When Zn4SnGeSi2N8 (P1) is calculated with PBE, the energy of mixing from Zn2GeSiN4 and Zn2SnSiN4 in the Pc structure is 9.094 meV/atom.